Calculated properties

Task: estimate the PBE result for a neutral Al vacancy in MoAl12 (Im-3) (26-atom cell).
Answer: density of states within about 0.4 eV of the Fermi level 0.428 states/eV per atom

Q: What does PBEsol give for SnTl2Hf4 (Cmmm)?
A: The density of states within about 0.4 eV of the Fermi level is 0.441 states/eV per atom and the energy of mixing from Hf4Tl3 and Hf4Sn3 in the P6/mmm structure is -14.50 meV/atom.

Task: estimate the GFN1-xTB (tight binding) result for the neutral point defect Va_Se in Ti2S3Se (P3m1) (24-atom cell) (remark: doubtful: it relaxed to a cell whose proportions differ from the given one's by over 8%).
Answer: density of states within about 0.4 eV of the Fermi level 0.834 states/eV per atom

Q: What does PBE give for the neutral point defect Va_O (site 3 of 3) in Ir3WO8 (Immm) (24-atom cell)?
A: The density of states within about 0.4 eV of the Fermi level is 0.481 states/eV per atom.